DFT results

loss of one H atom from adsorbed C2H6 to the Ru(10-15) surface, leaving C2H5* and H* by harmonic transition-state theory on rev-vdW-DF2 (remark: this method missed its lab check on barriers) -> log10 of the forward rate constant in s⁻¹ at 200 °C 9.4, log10 of the forward rate constant in s⁻¹ at 300 °C 9.9, log10 of the forward rate constant in s⁻¹ at 400 °C 10.2, log10 of the reverse reaction rate per site in s⁻¹ at unit coverages and 300 °C 6.1, log10 of the reactive uptake coefficient per gas-surface collision at T = 300 °C -0.8
loss of one O atom from adsorbed MoO(CH2CHCH2) to the Mo(110) surface, leaving Mo(CH2CHCH2)* and O* by harmonic transition-state theory on RPBE//rev-vdW-DF2 -> log10 of the forward rate constant in s⁻¹ at 200 °C 4.8, log10 of the forward rate constant in s⁻¹ at 300 °C 6.3, log10 of the forward rate constant in s⁻¹ at 400 °C 7.4, log10 of the reverse reaction rate per site in s⁻¹ at unit coverages and 300 °C 7.7